{"compound": "Zn₀.₆Sc₀.₄O₁.₂ in contact with SiGe₃", "method": "dielectric-dependent PBE0", "remark": "a learned potential made the glass; this method failed its lab check", "theoretical insulator gap [eV]": 4.378}
{"compound": "Mg₀.₈B₀.₂O₁.₁ in contact with GaN", "method": "dielectric-dependent PBE0", "remark": "a learned potential made the glass", "theoretical insulator gap [eV]": 6.463}
{"compound": "BTmO₃ in contact with GaN", "method": "dielectric-dependent PBE0", "remark": "a learned potential made the glass; 4f levels left out", "theoretical insulator gap [eV]": 7.452}
{"compound": "amorphous Ti0.6Ga0.4O1.8 on 4H-SiC", "method": "dielectric-dependent PBE0", "remark": "a learned potential made the glass", "theoretical insulator gap [eV]": 5.157}